compound & method & remark & barrier height Φ$_{Bn}$ [eV] & barrier height Φ$_{Bp}$ [eV] \\
\hline
monolayer Sb$_2$Te$_3$ on a Ga(010) electrode & r²SCAN+rVV10 with HSE06 band edges & this method failed a lab check: a barrier's change between two contacts, against spectra & -0.182 & 0.916 \\
Gd$_3$Si$_5$ contact to BeTe(001) & r²SCAN with HSE06 band edges & this method failed a lab check: a barrier's change between two contacts on one III–V crystal; this method failed a lab check: a barrier's change between two nitrides or other such compounds on Si or Ge; 4f levels left out & 2.12 & 0.283 \\
NiAs contact to BeTe(110) & r²SCAN with HSE06 band edges & this method failed a lab check: a barrier's change between two contacts on one III–V crystal; this method failed a lab check: a barrier's change between two nitrides or other such compounds on Si or Ge & 1.58 & 0.824 \\
B$_6$O(10$\bar{1}$1) [R$\bar{3}$m] with an Ac(111) [Fm$\bar{3}$m] overlayer, lattice match 2 & r²SCAN+rVV10 with HSE06 band edges & this method failed a lab check: a barrier's change between two metals on one substrate & 1.13 & 1.67 \\
BaSnO$_3$(110) [Pm$\bar{3}$m] with a Hf(10$\bar{1}$1) [P6$_3$/mmc] overlayer & r²SCAN+rVV10 with HSE06 band edges & this method failed a lab check: a barrier's change between two metals on one substrate & -1.13 & 3.72 \\
P21/m Ta2Se3(10-1) on F-43m BeTe(110) & r²SCAN+rVV10 with HSE06 band edges & this method failed a lab check: a barrier's change between two metals on one substrate & 1.27 & 1.11 \\
ZnSiN$_2$(010) [Pna2$_1$] with a Ti$_3$AlC$_2$(0001) [P6$_3$/mmc] overlayer & r²SCAN+rVV10 with HSE06 band edges & this method failed a lab check: a barrier's change between two metals on one substrate & 1.79 & 3.09 \\
CdO(100) [Fm$\bar{3}$m] with an Al(110) [Fm$\bar{3}$m] overlayer, lattice match 2 & r²SCAN+rVV10 with HSE06 band edges & this method failed a lab check: a barrier's change between two metals on one substrate & -1.26 & 2.14 \\